[HSE06] KBeNbO4 (P63): calculated direct band gap = 6.15 eV
[HSE06] NaB2F7 (Pc): calculated direct band gap = 10.50 eV
[HSE06] Rb2CsOCl (No. 140): calculated direct band gap = 1.70 eV, mass per unit volume = 3.56 g/cm3, E_hull (compound itself excluded from the hull) = 31 meV atom⁻¹
[r2SCAN] BaSrCaAs2 (P21/m): calculated direct band gap = 1.78 eV
[HSE06] GdLiCl4 (No. 88): calculated direct band gap = 5.81 eV
[HSE06] Li2MgGeS4 (I-4): calculated direct band gap = 4.17 eV
[HSEsol] ZnSrI4 (No. 88): calculated direct band gap = 3.52 eV, mass per unit volume = 4.97 g/cm3, E_hull (compound itself excluded from the hull) = 38 meV atom⁻¹
[HSE06] alpha-SnCsI3: calculated direct band gap = 0.76 eV, mass per unit volume = 4.28 g/cm3, E_hull (compound itself excluded from the hull) = 8 meV atom⁻¹
[HSEsol] Li3PSe4 (No. 215): calculated direct band gap = 3.21 eV, mass per unit volume = 2.51 g/cm3, E_hull (compound itself excluded from the hull) = 17 meV atom⁻¹
[HSE06] Ca2SCl2 (No. 164): calculated direct band gap = 5.38 eV
[HSE06] Si4As2S11 (C2): calculated direct band gap = 3.64 eV
[r2SCAN] ZrSrCl6 (No. 163): calculated direct band gap = 4.29 eV